DFT results

## dissociative electron attachment to gas-phase H2NCH2CH2NH2 yielding H⁻ and NH2CH2CH2NH, parent molecule: ethylenediamine
PBE0-D3(BJ)//ωB97X-D3(BJ) results
remark: not checked against measurements
thermodynamic energy threshold E_thr at 0 K: 3.46 eV

## the gas-phase ion-pair formation e⁻ + HfO(OH) → HfO⁺ + OH⁻ + e⁻
ωB97M-V//ωB97X-D3(BJ) results
remark: not checked against measurements
thermodynamic energy threshold E_thr at 0 K: 10.88 eV

## free-electron attachment to vapor-phase InH(OH2) releasing one hydrogen atom and leaving In(OH2)⁻ as a loosely bound adduct of its fragments
CCSD(T)//ωB97X-D3(BJ) results
remark: not checked against measurements
thermodynamic energy threshold E_thr at 0 K: 2.08 eV

## polar dissociation of an isolated WSF4 molecule to WF4⁺ and S⁻ by electron impact
PBE0-D3(BJ)//ωB97X-D3(BJ) results
remark: not checked against measurements
thermodynamic energy threshold E_thr at 0 K: 11.75 eV

## gas-phase dissociative ionization e⁻ + IrMe(CO)4 → Ir(CO)4⁺ + CH3 + 2 e⁻
B2GP-PLYP-D3(BJ)//ωB97X-D3(BJ) results
remark: not checked against measurements
thermodynamic energy threshold E_thr at 0 K: 9.20 eV

## polar dissociation of an isolated CoCl(OH) molecule to Co(OH)⁺ and Cl⁻ by electron impact
r²SCAN-D4//ωB97X-D3(BJ) results
remark: not checked against measurements
thermodynamic energy threshold E_thr at 0 K: 9.03 eV

## gas-phase dissociative electron attachment e⁻ + n-C4H10 → nPr + CH3⁻, parent molecule: butane
PBE0-D3(BJ)//ωB97X-D3(BJ) results
remark: not checked against measurements
thermodynamic energy threshold E_thr at 0 K: 3.73 eV

## EI fragmentation Rh(CO)(PH3) + e⁻ → [CO]⁺ + Rh(PH3) + 2e⁻ (gas phase)
PBE0-D3(BJ)//ωB97X-D3(BJ) results
remark: not checked against measurements
thermodynamic energy threshold E_thr at 0 K: 15.82 eV